Computed values

| Crystal | Symmetry | System | Theory | Remark | Maximum host-atom displacement [Å] |
|---|---|---|---|---|---|
| Mg3Sb2 | C2/m, #12 | neutral Sb self-interstitial (Sb_i), under -2% of biaxial strain in the (10-10) plane, 30-atom cell | DFT-PBEsol | - | 0.171 |
| Sb6STe8 | P-1, #2 | neutral Te self-interstitial (Te_i), 30-atom cell | PBE+D3(BJ) | - | 1.434 |
| WMoN2 | P3m1, #156 | neutral C in an interstitial position (C_i), 36-atom cell | DFT (LDA) | - | 1.102 |
| Sb2SSeI2 | Pmn21, #31 | neutral H in an interstitial position (H_i), 24-atom cell | PBE+D3(BJ) | - | 0.284 |
| Cd2Hg3Se2Te3 | Cm, #8 | neutral F in an interstitial position (F_i), 30-atom cell | DFT-PBE | - | 0.326 |
| fluorite-type Al2Cu | - | neutral Al self-interstitial (Al_i), 24-atom cell | DFT-PBEsol | - | 0.135 |
| Ga2Al2PAs3 | P3m1, #156 | neutral P self-interstitial (P_i), 32-atom cell | DFT-PBE | - | 1.237 |
| ζ′-Au5Sn | - | neutral Au self-interstitial (Au_i), 24-atom cell | DFT-PBEsol | - | 0.785 |
| SnC | P63mc, #186 | neutral C self-interstitial (C_i), 36-atom cell | DFT-PBEsol | - | 0.597 |
| HfSi4C5 | I-4, #82 | neutral C vacancy (V_C) (next to 4 Si), 40-atom cell | DFT-r2SCAN | - | 0.143 |
| SnGe3 | R3m, #160 | neutral Ge self-interstitial (Ge_i), 28-atom cell | DFT-PBEsol | - | 0.125 |
| CaF2-type NiSi2 | - | neutral N in an interstitial position (N_i), 24-atom cell | DFT-PBEsol | - | 0.323 |
| HfZrO4 | P21/m, #11 | neutral Hf self-interstitial (Hf_i), 24-atom cell | DFT-PBEsol | - | 0.236 |
| GeBiSbTe4 | C2/m, #12 | neutral O in an interstitial position (O_i), 42-atom cell | rVV10 | - | 0.513 |
| SnSiO4 | P21, #4 | neutral O self-interstitial (O_i), 24-atom cell | DFT-r2SCAN | - | 0.438 |
| W3MoSe8 | Pmm2, #25 | neutral O in an interstitial position (O_i), 24-atom cell | PBE+D3(BJ) | - | 0.604 |
| NbP | P-6m2 | neutral P interstitial, 36-atom cell | DFT-PBEsol | - | 0.279 |
| TaVO5 | Pnma | neutral O vacancy (site 1 of 4), 28-atom cell | DFT-r2SCAN | - | 0.337 |
| Li2AgAlN2 | Pmn21, #31 | neutral Al self-interstitial (Al_i), 24-atom cell | DFT-PBE | - | 2.201 |
| ScAl2N3 | P63mc | neutral Sc interstitial, 48-atom cell | DFT-r2SCAN | - | 1.060 |
| Ca2Y2CAs2 | P-6m2, #187 | neutral H in an interstitial position (H_i), 28-atom cell | DFT-PBEsol | - | 0.164 |
| BaThBr6 | Pmma, #51 | neutral Ba self-interstitial (Ba_i), 32-atom cell | rVV10 | - | 0.568 |
| Hf3ZrO8 | I-42m, #121 | neutral O self-interstitial (O_i), 24-atom cell | DFT-PBEsol | - | 0.916 |
| MnFe3 | P4/mmm, #123 | neutral H in an interstitial position (H_i), under +1% of biaxial strain in the (001) plane, 32-atom cell | DFT-PBEsol | doubtful | 0.055 |
| m-ZrO2 | - | neutral Li in an interstitial position (Li_i), 24-atom cell | DFT-PBE | - | 0.206 |
| SrRuO3 | Cmcm, #63 | neutral H in an interstitial position (H_i), 30-atom cell | DFT-PBE | - | 0.190 |
| Li7Mg | P-6m2 | neutral H interstitial, 48-atom cell | DFT-PBEsol | - | 0.128 |
| HfZr3O8 | P-42m, #111 | neutral O vacancy (V_O) (next to 1 Hf and 1 Zr), 24-atom cell | DFT-PBEsol | - | 0.114 |
| Cs2LiSbCl6 | P4/mmm, #123 | neutral H in an interstitial position (H_i), 30-atom cell | DFT-PBEsol | - | 0.415 |
| Ga2O3 | P-1 | neutral H interstitial, 30-atom cell | DFT-PBE | - | 0.212 |
| zinc-blende ZnSe | F-43m | neutral Zn interstitial, 32-atom cell | DFT-PBE | - | 0.106 |
| alpha-Ga4GeO8 | - | neutral H in an interstitial position (H_i), 26-atom cell | DFT-PBEsol | - | 0.195 |